## Q³ α-cristobalite SiO2(101) surface (4.9 SiOH nm⁻²), band of the symmetric C-H stretch of CH2 bonded to two C (mixed with the C-H stretch of CH2 bonded to two C; the lower in wavenumber of 2 such; one mode per cell) at the reacting site after the step O-H* + Ir(EtCp)(cod) → O-Ir(cod)* + EtCpH (cod = 1,5-cyclooctadiene), simulation cell of 1.6 nm²
rev-vdW-DF2 results
remark: not checked against measurements; the product may have lower forms
integrated IR absorption intensity per cell, polarised along the surface normal: 22 km/mol

## β-Si3N4(0001) (NH2: 6.0 nm⁻², NH: 6.0 nm⁻²), band of the scissor of NH2 bonded to Si (one mode per cell) at the reacting site before the step N-H* + B2H6 → N-B2H5* + H2, simulation cell of 1.5 nm²
DFT-PBEsol results
remark: not checked against measurements; rough, from few k-points
infrared band strength per cell, summed over the two in-plane axes: 6.0 km/mol

## hydroxylated monoclinic HfO2(-111), with 2.3 terminal OH and 2.3 bridging OH per nm², band of the antisymmetric Hf-O stretch of OH bonded to two Hf (one mode per cell) at the reacting site after the step O-H* + HfI4 → O-HfI3* + HI, 1.3 nm² cell
DFT-PBEsol results
remark: not checked against measurements; the product may have lower forms; less sure, as it couples to atoms that were held; rough, from few k-points
infrared band strength per cell, summed over the two in-plane axes: 110 km/mol

## InGaZnO4 (amorphous, surface OH: 6.9 nm⁻²), band of the rock of CH3 bonded to Ga (mixed with the Ga-O stretch of OH bonded to Ga; the lower in wavenumber of 2 such; 2 modes per cell) at the reacting site before the step O-GaMe2* + H2O → O-GaMe(OH)* + CH4 (earlier: GaMe3 binds at O-H and loses Me as CH4), simulation cell of 1.2 nm²
DFT-PBEsol results
remark: not checked against measurements; one small patch, and a learned potential made the glass; noisy force constants; rough, from few k-points
infrared band strength per cell, summed over the two in-plane axes: 17 km/mol